Simulation summary

## Mg4PbP2As2 [P4/mmm], Ge substituting for As (4-fold site), 1 in 8
DFT (PBEsol) results
average DOS within approximately ±0.4 eV of the Fermi level: 0.447 states/eV per atom

## orthorhombic Ra2PdO3 [Immm], (001) slab, 6.7 Å film
HSE06 hybrid DFT results
theoretical min. direct gap: 2.026 eV

## rhombohedral ZrTi3Se8 [R-3m], 2D sheet, 1 layer
rVV10 results
average DOS within approximately ±0.2 eV of the Fermi level: 0.188 states/eV per atom

## cubic VIrCoAl [F-43m], (110) slab, 6.2 Å film
PBEsol+DMFT results
long-time d-shell moment in the paramagnet (maximum over sites): 0.512 Bohr magnetons
maximum instantaneous local moment of a d shell: 1.951 Bohr magnetons
m*/m_band: 1.498